Formula  System  Method  Remark  Result
free-standing (010) slab of polar orthorhombic (Pca21) HfO$_2$ with 8 cation layers  polar axis ∥ c, uncapped, with in-plane lattice relaxation, areas quoted as cut  r²SCAN+rVV10  not checked against measurements  spacing between cation layers 1 and 2 (counted from the surface, mean of both faces) 2.249 Å; spacing between cation layers 2 and 3 (counted from the surface, mean of both faces) 2.691 Å; spacing between cation layers 3 and 4 (counted from the surface, mean of both faces) 2.320 Å; spacing between cation layers 4 and 5 (counted from the surface, mean of both faces) 2.688 Å
free-standing (001) slab of tetragonal (P42/nmc) Hf$_{0.5}$Zr$_{0.5}$O$_2$ with 6 cation layers  indexing basis (a, b, c) = (3.6, 3.6, 5.2) Å, interleaved Hf and Zr planes, 1×2 surface mesh, both faces bare  r²SCAN+rVV10  not checked against measurements; it may have no barrier to the lower form; only metastable  spacing between cation layers 1 and 2 (counted from the surface, mean of both faces) 2.639 Å; spacing between cation layers 2 and 3 (counted from the surface, mean of both faces) 2.614 Å; spacing between cation layers 3 and 4 (counted from the surface, mean of both faces) 2.605 Å